Simulation summary

CeLiS2 [R-3m, no. 166] was studied in r2SCAN, where its largest local magnetic moment (spin contribution) equals 0.988 μB.